Q: What does r2SCAN give for Ir2ZnB (#194)?
A: The number of 5d electrons per iridium atom in filled states is 8.0, the centroid of the occupied Ir 5d PDOS (EF = 0) is -3.79 eV, the number of 3d electrons per zinc atom in filled states is 10, the centroid of the occupied Zn 3d PDOS (EF = 0) is -7.46 eV, the number of 2p electrons per boron atom in filled states is 2.4 and the centroid of the occupied B 2p PDOS (EF = 0) is -5.47 eV.

Q: What does r2SCAN give for Hf3MnIr2 (#123)?
A: The maximum ρλ over the transport axes is 27.8 ×10⁻¹⁶ Ω m².